Relaxed structures from a DFT study of Cr on Ge's site in GeO2 (P42/mnm)

They can include metastable forms, forms that only their symmetry keeps from distorting, and reference structures, such as a clean host or a free molecule. Many lattices were held, and may come from another functional. Learned potentials proposed many of the starting structures, and made any amorphous part.

A supercell with the defect (1 Cr, 47 Ge and 96 O atoms, net moment 2 μB), relaxed in HSE06:
144
Lattice="0 8.8233 8.6103 8.8233 0 -8.6103 0 8.8233 -8.6103" pbc="T T T"
O 7.476 7.469 -14.352
Ge 6.619 6.616 -12.915
O 5.268 7.971 -12.918
O 7.97 9.678 -12.915
O 7.473 7.471 -11.481
Ge 4.413 8.824 -11.483
O 5.765 10.176 -11.482
O 7.472 11.883 -11.481
O 7.967 5.264 -10.043
Ge 6.617 6.619 -10.046
O 5.27 7.973 -10.05
O 3.562 9.682 -10.05
O 7.97 9.677 -10.045
Ge 6.617 11.029 -10.045
O 5.266 12.381 -10.045
O 7.967 14.087 -10.048
O 7.47 3.058 -8.609
O 5.759 5.766 -8.609
O 3.067 7.478 -8.633
O 7.471 7.47 -8.61
Ge 4.409 8.821 -8.614
O 1.355 10.17 -8.609
O 5.764 10.175 -8.611
O 7.471 11.883 -8.61
O 7.477 16.293 -8.608
O 7.973 0.85 -7.175
Ge 6.617 2.206 -7.175
O 5.261 3.562 -7.175
O 3.548 5.276 -7.175
O 7.968 5.265 -7.175
Cr 2.206 6.617 -7.175
Ge 6.616 6.62 -7.175
O 0.864 7.959 -7.175
O 5.265 7.97 -7.176
O 3.559 9.676 -7.175
O 7.97 9.677 -7.175
Ge 2.208 11.028 -7.175
Ge 6.617 11.029 -7.175
O 5.265 12.381 -7.175
O 7.97 14.088 -7.175
Ge 6.619 15.438 -7.175
O 5.765 1.353 -5.742
O 3.057 3.065 -5.742
O 7.47 3.059 -5.742
Ge 4.411 4.411 -5.736
O 1.345 5.757 -5.718
O 5.758 5.766 -5.742
O 3.063 7.475 -5.724
O 7.47 7.47 -5.74
Ge 0 8.823 -5.737
Ge 4.411 8.822 -5.739
O 1.354 10.17 -5.742
O 5.764 10.175 -5.74
O 3.059 11.882 -5.74
O 7.471 11.883 -5.74
Ge 4.412 13.235 -5.741
O 5.764 14.588 -5.74
O 3.559 0.856 -4.308
Ge 2.204 2.207 -4.305
Ge 6.618 2.206 -4.305
O 5.266 3.557 -4.305
O 3.559 5.265 -4.303
O 7.968 5.265 -4.307
Ge 2.203 6.615 -4.302
Ge 6.616 6.618 -4.305
O 0.853 7.971 -4.303
O 5.268 7.971 -4.303
O 3.56 9.679 -4.303
O 7.969 9.677 -4.305
Ge 2.207 11.028 -4.305
Ge 6.617 11.029 -4.305
O 0.853 12.379 -4.307
O 5.265 12.381 -4.306
O 3.558 14.088 -4.307
O 7.964 14.085 -4.301
O 3.059 3.061 -2.87
Ge -0.001 4.411 -2.868
Ge 4.412 4.412 -2.868
O 1.351 5.763 -2.863
O 5.763 5.764 -2.87
O 3.059 7.471 -2.865
O 7.472 7.471 -2.87
Ge 0 8.823 -2.869
Ge 4.411 8.823 -2.869
O 1.352 10.175 -2.87
O 5.763 10.175 -2.87
O 3.059 11.883 -2.87
O 7.47 11.882 -2.869
Ge 0.001 13.236 -2.872
Ge 4.412 13.235 -2.872
O 1.353 14.587 -2.875
O 5.762 14.588 -2.87
O 3.061 16.296 -2.877
Ge 2.207 2.205 -1.436
O 0.852 3.555 -1.433
O 3.559 5.265 -1.433
Ge 2.206 6.617 -1.433
Ge 6.619 6.617 -1.435
O 0.853 7.97 -1.433
O 5.267 7.971 -1.433
O 3.559 9.679 -1.433
O 7.969 9.677 -1.435
Ge 2.205 11.031 -1.435
Ge 6.617 11.029 -1.436
O 0.852 12.379 -1.438
O 5.266 12.381 -1.435
O 3.559 14.087 -1.437
Ge 2.209 15.443 -1.439
O 0.852 16.793 -1.437
O 3.059 3.059 0
Ge 0 4.412 0.001
Ge 4.412 4.412 0
O 1.352 5.763 0.002
O 5.765 5.765 0
O 3.06 7.471 0.001
Ge 0 8.823 0
Ge 4.411 8.823 0.001
O 1.353 10.176 0
O 5.764 10.176 0.002
O 3.057 11.889 0.002
Ge 0.001 13.236 -0.001
Ge 4.413 13.235 -0.004
O 1.349 14.584 -0.016
O 0.853 3.556 1.435
O 3.558 5.265 1.435
Ge 2.206 6.618 1.435
O 0.853 7.97 1.435
O 5.267 7.97 1.435
O 3.559 9.679 1.435
Ge 2.204 11.03 1.435
O 0.853 12.382 1.435
Ge 0 4.412 2.869
O 1.352 5.764 2.869
O 3.06 7.472 2.868
Ge 0 8.823 2.87
Ge 4.412 8.824 2.869
O 1.353 10.176 2.87
Ge 0.002 13.237 2.873
Ge 2.206 6.618 4.302
O 0.853 7.97 4.303
O 0.85 12.376 4.309
Ge 0 8.823 5.739
O 1.353 10.174 5.741
Ge 0.001 8.824 8.607
